Calculated properties

tetragonal barium titanate (100) deposited on cubic cadmium sulfide (110) was studied in r2SCAN+rVV10, where its work per unit area to separate the interface into two free surfaces equals 0.75 J/m^2, its minimum interfacial distance equals 2.39 angstrom and its interfacial dipole equals -0.66 eV.
Within r2SCAN+rVV10, tetragonal terbium phosphate (100) deposited on tetragonal silver gallium telluride (101) is found to have a work per unit area to separate the interface into two free surfaces of 0.40 J/m^2, a minimum interfacial distance of 1.98 angstrom and an interfacial dipole of -0.14 eV.
the diniobium carbide (01−11)–silver(111) interface was studied in r2SCAN+rVV10, where its reversible work per unit area to separate the interface into two free surfaces equals 2.42 J/m^2, its interfacial work of adhesion (bounded above by 2γ of the metal) equals 2.42 J/m^2, its equilibrium contact angle equals 17 deg and its vertical distance across the interface equals 2.36 angstrom.
Fe(110) on BaO-ended BaSnO3(001) (cubic perovskite structure) was studied in r2SCAN+rVV10 (remark: this method failed a lab check: a work of adhesion's change between two substrates), where its reversible work per unit area to separate the interface into two free surfaces equals 0.99 J/m^2, its interfacial work of adhesion (bounded above by 2γ of the metal) equals 0.99 J/m^2 and its equilibrium contact angle equals 131 deg.
Within r2SCAN+rVV10, the Nb-terminated Nb2AlC(0001)–thallium(0001) interface is found to have a reversible work per unit area to separate the interface into two free surfaces of 2.44 J/m^2, an interfacial work of adhesion (bounded above by 2γ of the metal) of 0.94 J/m^2, an equilibrium contact angle of 0 deg and a vertical distance across the interface of 2.51 angstrom.
hexagonal samarium(0001) deposited on orthorhombic RbO(011) was studied in r2SCAN+rVV10 (remark: this method failed a lab check: work of separation), where its work per unit area to separate the interface into two free surfaces equals 0.27 J/m^2.
Within r2SCAN+rVV10, the osmium diboride (210)–lead(111) interface is found to have a reversible work per unit area to separate the interface into two free surfaces of 1.46 J/m^2, an interfacial work of adhesion (bounded above by 2γ of the metal) of 0.93 J/m^2, an equilibrium contact angle of 0 deg and a vertical distance across the interface of 1.80 angstrom.
cubic PrPt2(110) deposited on cubic PrMg(110) was studied in r2SCAN+rVV10, where its work per unit area to separate the interface into two free surfaces equals 2.94 J/m^2, its minimum interfacial distance equals 2.61 angstrom and its contact potential equals 0.10 eV.
the Al-terminated titanium aluminum carbide 312 (0001)–chromium(110) interface was studied in r2SCAN+rVV10, where its reversible work per unit area to separate the interface into two free surfaces equals 3.47 J/m^2, its interfacial work of adhesion (bounded above by 2γ of the metal) equals 3.47 J/m^2 and its vertical distance across the interface equals 2.15 angstrom.
Within r2SCAN+rVV10, orthorhombic V2MoO8(010) deposited on trigonal hafnium disulfide (0001) is found to have a work per unit area to separate the interface into two free surfaces of 0.29 J/m^2, a minimum interfacial distance of 2.97 angstrom and an interfacial dipole of 0.46 eV.
I41/amd YSi2(103) on Pnma Sr2Si(010) was studied in r2SCAN+rVV10 (remark: this method failed a lab check: work of separation), where its work per unit area to separate the interface into two free surfaces equals 1.48 J/m^2.
cubic scandium oxide (110) deposited on tetragonal AlGaAs2(112) [zincblende (110)] was studied in r2SCAN+rVV10, where its work per unit area to separate the interface into two free surfaces equals 0.84 J/m^2, its minimum interfacial distance equals 1.79 angstrom and its interfacial dipole equals -2.16 eV.
Within r2SCAN+rVV10, cubic YPt2(111) deposited on rhombohedral indium monoselenide (0001) (remark: this method failed a lab check: work of separation) is found to have a work per unit area to separate the interface into two free surfaces of 1.47 J/m^2.
Within r2SCAN+rVV10, cubic MgAg(100) deposited on tetragonal PaAs2(001) is found to have a work per unit area to separate the interface into two free surfaces of 1.46 J/m^2, a minimum interfacial distance of 2.52 angstrom and a contact potential of -0.49 eV.
tetragonal VNi3(101) deposited on orthorhombic copper antimony disulfide (001) was studied in r2SCAN+rVV10 (remark: this method failed a lab check: work of separation), where its work per unit area to separate the interface into two free surfaces equals 3.12 J/m^2.
Within r2SCAN+rVV10, tetragonal cadmium tin phosphide (110) deposited on tetragonal AlGaAs2(112) [zincblende (110)], fit 3 is found to have a reversible work per unit area to separate the interface into two free surfaces of 1.75 J/m^2, a minimum distance across the interface of 2.32 angstrom and an interfacial dipole of -0.03 eV.